crystal	system	functional	remark	parent-crystal ΔE vs. bulk monoclinic (P21/c) [meV per cation]
a free-standing (001) film of 6 cation layers cut from tetragonal (P42/nmc) ZrO2	indexed on a 3.6 × 3.6 × 5.2 Å cell, in-plane lattice relaxed, with areas as cut, bare	PBEsol on r2SCAN+rVV10 geometries	not checked against measurements	78.7
free-standing (001) slab of polar orthorhombic (Pca21) Hf0.5Zr0.5O2 with 6 cation layers	polar axis: c, cation order: alternating Hf/Zr planes, HCl uptake per face: 2 per 26 Å² cell, face labels: by as-cut polarization	r2SCAN+rVV10	not checked against measurements	39.3
c-HfO2 (111) slab in vacuum (Fm-3m, 5 cation layers)	44 Å² surface cell, 2 H2O added to each of the top and bottom faces	LDA on r2SCAN+rVV10 geometries	not checked against measurements	166.0